DFT results

We ran r2SCAN on InGaZnO$_4$ (space group R3m) doped with 1.4×10²¹ cm⁻³ Nb on 11.1% of the In sites (crystal with Ga and Zn in separate layers, periodic array of neutral dopants, at the undoped r2SCAN lattice, site symmetry m, no spin-orbit coupling) (remark: not checked against measurements; another form is close in energy, and other methods may prefer it) and found that its mean energy of the second-lowest majority-spin Nb d level in the conduction band (above the valence band edge) is 3.19 eV, its bottom of the second-lowest majority-spin Nb d level in the conduction band (above the valence band edge) is 3.16 eV, its top of the second-lowest majority-spin Nb d level in the conduction band (above the valence band edge) is 3.21 eV, its filling of the second-lowest majority-spin Nb d level in the conduction band is 0.0 % and its share on Nb of the second-lowest majority-spin Nb d level in the conduction band is 64 %.
When InGaZnO4 (R3m) with Nb on 11.1% of the Ga sites (1.4×10²¹ cm⁻³) (crystal with Ga and Zn in separate layers, periodic array of neutral dopants, at the undoped r2SCAN lattice, site symmetry m, no spin-orbit coupling) is calculated with TASK on r2SCAN geometries (remark: not checked against measurements; another form is close in energy, and other methods may prefer it), the mean energy of the second-lowest majority-spin Nb d level in the conduction band (above the valence band edge) is 3.98 eV, the bottom of the second-lowest majority-spin Nb d level in the conduction band (above the valence band edge) is 3.92 eV, the top of the second-lowest majority-spin Nb d level in the conduction band (above the valence band edge) is 3.99 eV, the filling of the second-lowest majority-spin Nb d level in the conduction band is 0.0 % and the share on Nb of the second-lowest majority-spin Nb d level in the conduction band is 74 %.
We ran r2SCAN on hexagonal ZnO (P63mc) with Nb substituting for 2.78% of the Zn atoms (1.2×10²¹ cm⁻³) (periodic array of neutral dopants, at the undoped r2SCAN lattice, site symmetry m, no spin-orbit coupling) (remark: not checked against measurements; another form is close in energy, and other methods may prefer it; dopant states pin the Fermi level, so the carrier count is an estimate) and found that its mean energy of the second-lowest majority-spin Nb d level in the conduction band (above the valence band edge) is 4.42 eV, its bottom of the second-lowest majority-spin Nb d level in the conduction band (above the valence band edge) is 4.11 eV, its top of the second-lowest majority-spin Nb d level in the conduction band (above the valence band edge) is 4.77 eV, its filling of the second-lowest majority-spin Nb d level in the conduction band is 0.0 % and its share on Nb of the second-lowest majority-spin Nb d level in the conduction band is 48 %.